DFT results

1. orthorhombic Pt4SiH2 (Cmmm): DFT (PBEsol) formation energy -0.31 eV/atom